r2SCAN+rVV10 shifted to the HSE06 gap run on C8H7BrO4 (space group P21/c) finished: n (λ = 589 nm, E at 35° to c) = 1.59, index of refraction at 45° to the a-axis for a wavelength of 589 nm = 2.00, index of refraction for b-polarized light (589 nm) = 2.28
r2SCAN run on CaSc5Pt6 (space group Cmmm) finished: minimum scandium–platinum bond distance d_min = 2.76 Å, minimum calcium–platinum bond distance d_min = 2.95 Å
HSE06 run on PdSe (space group R3m) finished: calculated band gap Eg = 0.0 eV; vs experiment: PdSe (P42/m): band gap 0.2 eV (thermal gap)
r2SCAN run on BaMnIrP2 (space group I-4m2) finished: Ba 5p electron count per atom (filled states) = 6.0, barycentre of the filled part of the Ba 5p band referenced to the Fermi energy = -13.92 eV, Mn 3d electron count per atom (filled states) = 5.8, barycentre of the filled part of the Mn 3d band referenced to the Fermi energy = -2.50 eV, Ir 5d electron count per atom (filled states) = 8.1, barycentre of the filled part of the Ir 5d band referenced to the Fermi energy = -3.71 eV
r2SCAN+rVV10 run on SrYBr5 (space group P21/m) finished: energy above the hull (EAH) = 51 meV/atom, crystal binding energy relative to isolated atoms = 4.16 eV per atom, density = 4.29 g cm⁻³
r2SCAN run on Sr2CoH5 (space group I4mm) finished: volume = 13 Å³ per atom
r2SCAN run on Hf6RhAs2 (space group P-62m) finished: interband contribution to ε2 at 0.5 eV = 39, interband contribution to ε2 at 0.75 eV = 33, interband contribution to ε2 at 1 eV = 30, interband contribution to ε2 at 1.25 eV = 26, interband contribution to ε2 at 1.5 eV = 29, interband contribution to ε2 at 2 eV = 24
r2SCAN+U run on Mo2O3F (space group Cmcm) finished: logarithmic derivative of the magnetic moment with respect to volume = 0.28, incompressibility K = 188 GPa
r2SCAN shifted to the HSE06 gap run on Rb3Tl3ZnF8 (space group R-3m) finished: photon energy hν at the 1 per micron onset of direct absorption = 4.84 eV, calculated absorption onset relative to the band gap = 0.05 eV, photon energy hν at the 10 per micron onset of direct absorption = 4.91 eV, direct absorption coefficient at 589 nm = 0.00 per μm, ideal solar cell efficiency for a 0.5 μm thick absorber with direct absorption only = 0.0 %
r2SCAN run on chalcopyrite CuInSe2 (space group I-42d) finished: Vzz(Cu) = 0.15 ×10²¹ V/m², quadrupole asymmetry parameter for copper = 0.00, magnitude of e²qQ/h at the Cu site = 0.790 MHz, highest pure quadrupole resonance frequency of copper = 0.395 MHz, Vzz(In) = 0.33 ×10²¹ V/m², quadrupole asymmetry parameter for indium = 0.00
r2SCAN run on V3Rh2Pt3 (space group Immm) finished: ωp = 3.15 eV, Fermi velocity vF (rms) = 2.95 ×10⁵ m/s, electrical resistivity times electron MFP = 16.4 ×10⁻¹⁶ Ω m², ħω_p,min = 2.16 eV, ωp,max = 3.64 eV, resistivity × MFP along the best axis = 12.3 ×10⁻¹⁶ Ω m²
r2SCAN run on YPd6Sb4 (space group P-6m2) (remark: metallic, and in good metals electrons carry most of the heat) finished: ratio of bulk modulus to shear modulus = 4.86, longitudinal elastic wave velocity (vl) = 4.07 km s⁻¹, transverse elastic wave velocity vt = 1.63 km s⁻¹, average acoustic velocity = 1.85 km s⁻¹, Debye temperature = 205 K, minimum lattice thermal conductivity = 0.56 W/m-K